DFT results

| Compound | Space group | Method | r2SCAN E_g w/ SOC [eV] |
|---|---|---|---|
| Sr3Ga3N5 | P-1 | r2SCAN+SOC | 1.89 |
| PtNa2Br6 | R-3 | r2SCAN+SOC | 1.84 |
| MgZr(SO4)3 | R3c | r2SCAN+SOC | 4.76 |
| ZnMg5Cl12 | C2/m | r2SCAN+SOC | 5.73 |